DFT results

| crystal | theory | remark | result |
|---|---|---|---|
| orthorhombic Co₂Si(101) on monoclinic La₂Si₂O₇(001) | r2SCAN+rVV10 | this method failed a lab check: work of separation | work of separation 1.45 J/m² |
| Pm-3m PrCd(100) on P63/m Si3N4(10-10) | r2SCAN+rVV10 | - | shortest distance across 2.41 Å; interface dipole -2.08 eV |
| cubic TiRu(100) on orthorhombic SrSi₆N₈(100) | r2SCAN+rVV10 | this method failed a lab check: work of separation | work of separation 3.44 J/m² |
| hexagonal VP(101̄0) on rhombohedral RbNdSe₂(0001) | r2SCAN+rVV10 | - | shortest distance across 3.36 Å; interface dipole 2.74 eV |
| hexagonal BN(0001) on fcc Au(111) | r2SCAN+rVV10 | this method missed its lab check | electronic permittivity of the film along the normal 2.73 |
| 2D heterostructure Bi₂Se₃/SnS | r2SCAN+rVV10 with HSE06 band edges | unreliable, as it has next to no gap; this method failed a lab check: barrier for holes | hole barrier from the lower sheet into the upper 0.989 eV |
| cubic MgTe₂(100) grown on CaFe2O4-type SrIn₂O₄(001) | r2SCAN+rVV10 with HSE06 band edges | - | valence offset (film less substrate) 2.32 eV; conduction offset (film less substrate) 0.57 eV |
| tetragonal AgAlSe₂(110) grown on trigonal La₂O₃(0001) | r2SCAN+rVV10 with HSE06 band edges | - | valence offset (film less substrate) 1.14 eV; conduction offset (film less substrate) -1.82 eV |